Simulation summary

## unsupported 6-cation-layer Hf0.5Zr0.5O2 (101) slab cleaved from the tetragonal P42/nmc phase, indexed on a 3.6 × 3.6 × 5.2 Å cell, Hf and Zr in alternate planes, bare, doped with 2 N for O and 1 O vacancy per 45 Å² cell, dopants in the middle layers
LDA on r2SCAN+rVV10 geometries results
remark: not checked against measurements; the doped film is only metastable; includes a rearrangement of a face
vacuum-level step change abs(ΔE_vac(doped) − ΔE_vac(undoped)): 0.26 eV

## m-HfO2 (-111) slab in vacuum (P21/c, 6 cation layers), 2 H2O adsorbed on each face and 2 Al for Hf with 1 V_O, all per 44 Å² cell, dopants mid-slab
r2SCAN on r2SCAN+rVV10 geometries results
remark: not checked against measurements; sensitive to the arrangement of H
vacuum-level step change abs(ΔE_vac(doped) − ΔE_vac(undoped)): 0.04 eV